Computed values

With DFT-r2SCAN, we obtain for a neutral Ti interstitial in Ti5Si3 in P63/mcm (32-atom cell, Si-rich) a ΔE_f of 4.17 eV.

With DFT-PBE, we obtain for a neutral missing S atom (site 2 of 2) in Pb3 S2 Se1 in P3̄m1, No. 164 (36-atom cell, from the pure elements) (remark: doubtful: it includes the strain energy of another functional's geometry) a ΔE_f of 1.81 eV.

With PET-MAD-S 1.6 (machine-learned potential), we obtain for C1 Mo1 W1 in P2₁/c, No. 14 a V/N of 12.4 Å^3/atom.

Calculations on SnPbTe2 in P4/mmm with MACE-MPA-0 (machine-learned potential) yield a V/N of 34.1 Å^3/atom.